DFT results

formula; space group; case; functional; remark; result
HfTe; I4₁md, #109; shear strain of +4.5% between the [110] and [001] directions; r2SCAN; -; "mean NN distance 2.870 Å; shortest Te–neighbor distance in the first coordination shell 2.870 Å; maximum first-shell Te–neighbour separation r_max 2.915 Å"
Ag₂CaS₂; I4₁/amd, #141; -; LDA; -; calculated band gap 1.73 eV
NiCo₄Sc₅; P4/mmm, #123; -; LDA; doubtful: it includes the strain energy of another functional's geometry; heat of formation -0.40 eV atom⁻¹
LaZn4Si3; P4/mmm; -; r2SCAN; -; DOS within ~0.2 eV of EF 0.201 states/eV per atom